{"formula": "γ-TiAl", "sg": "P4/mmm", "xc": "BEEF-vdW", "lowest q = 0 optical phonon frequency ν_opt (minus sign if imaginary) [cm^-1]": 265.0}
{"formula": "HfPt2Cu", "sg": "I4/mmm", "xc": "r2SCAN meta-GGA", "lowest q = 0 optical phonon frequency ν_opt (minus sign if imaginary) [cm^-1]": 114.2}
{"formula": "ZrPtSe2Te2", "sg": "P3m1", "case": "+1.5% [11-20] uniaxial strain, lateral dimensions fixed", "xc": "rVV10", "lowest q = 0 optical phonon frequency ν_opt (minus sign if imaginary) [cm^-1]": 25.56}
{"formula": "Pb7S2SeTe4", "sg": "R3m", "xc": "DFT (PBEsol)", "lowest q = 0 optical phonon frequency ν_opt (minus sign if imaginary) [cm^-1]": 23.22, "mean phonon thermal conductivity κph at a temperature of 300 K [W/(m·K)]": 1.074, "lattice thermal conductivity perpendicular to the c axis at room temperature [W/(m·K)]": 1.033, "κL,c(300 K) [W/(m·K)]": 1.155, "average κL at room temperature (isotopically pure) [W/(m·K)]": 1.075}
{"formula": "3R-NbSe2", "sg": "R3m", "case": "+1% biaxial strain in the (0001) plane", "xc": "r²SCAN+D3(BJ)", "lowest q = 0 optical phonon frequency ν_opt (minus sign if imaginary) [cm^-1]": 132.2}
{"formula": "Ti3Fe2Zn", "sg": "P4/mmm", "case": "under 2.5 GPa pressure", "xc": "HSEsol", "lowest q = 0 optical phonon frequency ν_opt (minus sign if imaginary) [cm^-1]": 120.8}
{"formula": "LiTlS", "sg": "P3m1", "case": "applied [0001]–[1-100] shear of +1.12%", "xc": "r2SCAN meta-GGA", "lowest q = 0 optical phonon frequency ν_opt (minus sign if imaginary) [cm^-1]": 100.5, "orientationally averaged electronic relative permittivity εr,∞": 5.908, "n_avg (long-wavelength limit, mean over directions)": 2.431}
{"formula": "SnGe3Si6", "sg": "R3m", "case": "ε_biax = +2.4% in the (0001) plane", "xc": "DFT (PBEsol)", "lowest q = 0 optical phonon frequency ν_opt (minus sign if imaginary) [cm^-1]": 47.09}
{"formula": "Ti5Si", "sg": "R32", "xc": "r2SCAN meta-GGA", "lowest q = 0 optical phonon frequency ν_opt (minus sign if imaginary) [cm^-1]": 136.2}
{"formula": "ScAuS2", "sg": "P3m1", "xc": "HSE06 hybrid DFT", "lowest q = 0 optical phonon frequency ν_opt (minus sign if imaginary) [cm^-1]": -75.73}
{"formula": "HfTa2C3", "sg": "P-3m1", "xc": "r2SCAN meta-GGA", "lowest q = 0 optical phonon frequency ν_opt (minus sign if imaginary) [cm^-1]": 85.08}
{"formula": "Au2In2SnSb", "sg": "P-4m2", "xc": "DFT (PBEsol)", "lowest q = 0 optical phonon frequency ν_opt (minus sign if imaginary) [cm^-1]": 41.98, "ρab (phonon-limited, 300 K) [μΩ cm]": 20.53, "300 K lattice-scattering resistivity along c [μΩ cm]": 19.81, "electron-phonon mass enhancement parameter λ": 0.618, "electron mean free path (EMFP) at room temperature [nm]": 7.037}
{"formula": "NbWSi2C4", "sg": "P3m1", "xc": "MACE-MPA-0 (machine-learned potential)", "lowest q = 0 optical phonon frequency ν_opt (minus sign if imaginary) [cm^-1]": -36.93}
{"formula": "Mn3Pt", "sg": "P6_3/mmc", "xc": "DFT (PBEsol)", "lowest q = 0 optical phonon frequency ν_opt (minus sign if imaginary) [cm^-1]": 69.45}
{"formula": "Sr2IrRhN2", "sg": "Pmmm", "xc": "PET-OMat-S (machine-learned potential)", "lowest q = 0 optical phonon frequency ν_opt (minus sign if imaginary) [cm^-1]": 63.71}
{"formula": "Au3Cu5", "sg": "Cmmm", "case": "ε_biax = -1.2% in the (001) plane", "xc": "MACE-MPA-0 (machine-learned potential)", "lowest q = 0 optical phonon frequency ν_opt (minus sign if imaginary) [cm^-1]": 53.65}
{"formula": "SrNiZnAl2", "sg": "I4mm", "case": "in the SrPtZnAl2 lattice", "xc": "PET-OMat-S (machine-learned potential)", "lowest q = 0 optical phonon frequency ν_opt (minus sign if imaginary) [cm^-1]": 104.9}
{"formula": "Pb4MgSe4Te", "sg": "Imm2", "case": "on the lattice of Hg4MgSe4Te", "xc": "PET-OMat-S (machine-learned potential)", "lowest q = 0 optical phonon frequency ν_opt (minus sign if imaginary) [cm^-1]": -64.44}
{"formula": "MgMoN2", "sg": "P6_3/mmc", "case": "+0.8% [11-20] uniaxial strain", "xc": "r2SCAN meta-GGA", "lowest q = 0 optical phonon frequency ν_opt (minus sign if imaginary) [cm^-1]": 123.2, "mean phonon thermal conductivity κph at a temperature of 300 K [W/(m·K)]": 51.85, "lattice thermal conductivity perpendicular to the c axis at room temperature [W/(m·K)]": 63.24, "κL,c(300 K) [W/(m·K)]": 29.05, "average κL at room temperature (isotopically pure) [W/(m·K)]": 62.79}
{"formula": "Na2ScSbTe4", "sg": "P2/m", "xc": "PET-OMat-S (machine-learned potential)", "lowest q = 0 optical phonon frequency ν_opt (minus sign if imaginary) [cm^-1]": 43.76}
{"formula": "K2NiF4-type Ca2SiO4", "case": "+1.6% [110] uniaxial strain", "xc": "DFT (PBEsol)", "lowest q = 0 optical phonon frequency ν_opt (minus sign if imaginary) [cm^-1]": 179.8, "orientationally averaged electronic relative permittivity εr,∞": 3.798, "n_avg (long-wavelength limit, mean over directions)": 1.949, "observed": "unstrained Ca2SiO4 (β (larnite), P21/c): refractive index = 1.715 (at 589 nm)"}
{"formula": "In4AlN5", "sg": "Imm2", "case": "+2.4% uniaxial strain along [010]", "xc": "r2SCAN meta-GGA", "lowest q = 0 optical phonon frequency ν_opt (minus sign if imaginary) [cm^-1]": 84.71}
{"formula": "Cu2CrS4", "sg": "I-42m", "xc": "DFT-LDA", "lowest q = 0 optical phonon frequency ν_opt (minus sign if imaginary) [cm^-1]": 91.25}
{"formula": "CsYSe2", "sg": "P-3m1", "xc": "PET-OMAD-S+D3(BJ) (machine-learned potential)", "lowest q = 0 optical phonon frequency ν_opt (minus sign if imaginary) [cm^-1]": 53.33}